According to PBEsol, LaAuAl3 [I4mm] has a formation energy of -0.67 eV per atom.
At the HSE06 level, CdB2PbO6 [R-3] shows a formation energy of -1.76 eV per atom.
According to PBEsol, HgMnSeTe [P3m1] (remark: not the ground state) has a formation energy of -0.09 eV per atom.
At the LDA level, Au4Si [Im-3m] shows a formation energy of 0.03 eV per atom.